DFT results

Calculations on interstitial N in monoclinic HfO2 (P21/c) (charge 0, at a 3-fold site of O, C1 symmetry, local vibrational mode: the only one, mainly a stretch of O-N) with DFT-r2SCAN (remark: its lab check passed, but had no case like this) yield a harm. freq. of 996 1/cm, a harmonic LVM frequency (defect nitrogen as ¹⁵N instead of ¹⁴N) of 980 1/cm and a harmonic wavenumber after ¹⁶O → ¹⁸O isotopic substitution of one oxygen atom 1.40 Å from the defect's nitrogen of 968 1/cm.